DFT results

Crystal; System; Theory; Remark; Thermochemical reaction threshold ΔE(0 K) [eV]
the gas-phase ion-pair formation e⁻ + AuCl(PF3) → Au(PF3)⁺ + Cl⁻ + e⁻; -; r2SCAN-D4//ωB97X-D3(BJ); not checked against measurements; 8.36
production of NH₂⁻ plus WCl₃ by dissociative attachment of a free electron to vapor-phase WCl₃(NH₂); -; r2SCAN-D4//ωB97X-D3(BJ); not checked against measurements; 3.05
dissociative electron capture by gaseous GaHBr to give GaH + Br⁻; -; B2GP-PLYP-D3(BJ)//ωB97X-D3(BJ); not checked against measurements; -0.84
the gas-phase dissociative electron attachment e⁻ + OsOF → OsO + F⁻; -; r2SCAN-D4//ωB97X-D3(BJ); "not checked against measurements; a ground state's spin is unsure; lacks the spin-orbit correction"; 2.12
SrF⁻ + F dissociation channel of electron attachment to an isolated SrF₂ molecule; -; B2GP-PLYP-D3(BJ)//ωB97X-D3(BJ); not checked against measurements; 4.94
dissociative electron capture by gaseous TaCl₃Br₂ to give TaCl₂Br₂ + Cl⁻; -; r2SCAN-D4//ωB97X-D3(BJ); not checked against measurements; 0.16
Mo(CO)⁻ + Cl dissociation channel of electron attachment to an isolated MoCl(CO) molecule; -; CCSD(T)//ωB97X-D3(BJ); "not checked against measurements; a ground state's spin is unsure"; 3.79
dissociative electron capture by gaseous TaHCl₂ to give TaCl₂ + H⁻; -; r2SCAN-D4//ωB97X-D3(BJ); "not checked against measurements; a ground state's spin is unsure"; 2.37
electron-impact fragmentation of RhCl₂(NH₂) gas into the anion RhCl₂⁻ and the cation NH₂⁺; -; CCSD(T)//ωB97X-D3(BJ); "not checked against measurements; a large triples correction; a ground state's spin is unsure"; 10.06
gas-phase dissociative ionization e⁻ + BH2(OiPr) → BH2⁺ + OiPr + 2 e⁻; -; PBE0-D3(BJ)//ωB97X-D3(BJ); not checked against measurements; 14.30
dissociative electron capture by gaseous ZrCl₃(OCH₂CF₃) to form the ZrCl₃⁻ anion and neutral OCH₂CF₃; -; B2GP-PLYP-D3(BJ)//ωB97X-D3(BJ); "not checked against measurements; a ground state's spin is unsure; spin-contaminated"; 3.82
CN⁺ + Cl + 2e⁻ channel in electron ionization of gaseous ClCN; parent molecule: cyanogen chloride; CCSD(T)//ωB97X-D3(BJ); -; 18.30
the gas-phase dissociative ionization e⁻ + WCl4Br → WCl3Br + Cl⁺ + 2 e⁻; -; B2GP-PLYP-D3(BJ)//ωB97X-D3(BJ); not checked against measurements; 15.76
the gas-phase dissociative ionization e⁻ + BHMeCl → BMeCl⁺ + H + 2 e⁻; -; B2GP-PLYP-D3(BJ)//ωB97X-D3(BJ); not checked against measurements; 11.00
MoCl₄⁺ + H + 2e⁻ channel in electron ionization of gaseous MoHCl₄; -; ωB97M-V//ωB97X-D3(BJ); not checked against measurements; 10.21
gas-phase OH⁺ formation via e⁻ + Ni(OH)₂ → Ni(OH) + OH⁺ + 2e⁻; -; PBE0-D3(BJ)//ωB97X-D3(BJ); not checked against measurements; 16.99
gas-phase dissociative ionization e⁻ + AlCl(NMe2)2 → AlCl(NMe2) + NMe2⁺ + 2 e⁻; -; B2GP-PLYP-D3(BJ)//ωB97X-D3(BJ); "not checked against measurements; a ground state's spin is unsure; the ion is taken intact, though it has a lower isomer"; 12.70
gas-phase dissociative electron attachment e⁻ + AlH3(OMe2) → AlH2(OMe2) + H⁻; -; B2GP-PLYP-D3(BJ)//ωB97X-D3(BJ); not checked against measurements; 3.16
gas-phase dissociative ionization e⁻ + GeH2(NMe3) → GeH(NMe3) + H⁺ + 2 e⁻; -; r2SCAN-D4//ωB97X-D3(BJ); not checked against measurements; 16.54
gas-phase dissociative electron attachment e⁻ + Mo(NtBu)Br2 → MoBr2⁻ + NtBu; -; PBE0-D3(BJ)//ωB97X-D3(BJ); not checked against measurements; 2.20
gas-phase ion-pair formation e⁻ + MoCl4(PMe3) → MoCl3(PMe3)⁺ + Cl⁻ + e⁻; -; ωB97M-V//ωB97X-D3(BJ); not checked against measurements; 6.37
the gas-phase dissociative ionization e⁻ + Ni(EtCp)(OH) → Ni(EtCp) + OH⁺ + 2 e⁻; -; PBE0-D3(BJ)//ωB97X-D3(BJ); not checked against measurements; 17.06
the gas-phase dissociative ionization e⁻ + SiHMe → SiMe⁺ + H + 2 e⁻; -; r2SCAN-D4//ωB97X-D3(BJ); not checked against measurements; 10.25
gas-phase dissociative ionization e⁻ + Rh(Me-amd)(CO)2 → Rh(Me-amd)(CO)⁺ + CO + 2 e⁻; Me-amd: N,N'-dimethylacetamidinato; r2SCAN-D4//ωB97X-D3(BJ); not checked against measurements; 9.24